First-principles data

According to r2SCAN+D3(BJ), As2SSe2 (space group C2/m) has a V/N of 23.6 Å^3/atom.
At the HISS level, InGaAl2B2Sb6 (space group Cm) shows a V/N of 25.9 Å^3/atom.
At the rVV10 level, SnPtPd2 (space group P4/mmm) shows a Debye temperature from elastic constants of 273.7 K.
According to DFT (PBEsol), ZnNaRb2F6 (space group Fm-3m) has a V/N of 15.0 Å^3/atom.
At the vdW-DF3-opt1 level, GaAl2PAs2 (space group I-4m2) (+2% uniaxial strain along [001], other dimensions held) shows an E_strain of 3.071 meV atom⁻¹ and a uniaxial stress (tension positive) of 2.224 GPa.
According to PET-OMAD-S (machine-learned potential), BaAs (space group P-6m2) has a ΔE_f of -1.01 eV/atom.
According to DFT (PBEsol), Co5IrNi3 (space group P31m) has a formation energy referenced to the P-3m1 phases of Ir2Ni and Co2Ni of 14.41 meV atom⁻¹, a Poisson's ratio (Voigt–Reuss–Hill average) of 0.277, a longitudinal sound speed in the polycrystalline material of 6.027 km s⁻¹, an aggregate shear-wave velocity V_S of 3.348 km s⁻¹ and a Debye temperature from elastic constants of 501.1 K.
According to DFT (r2SCAN), YB2C2 (space group I4/mcm) has a V/N of 10.2 Å^3/atom.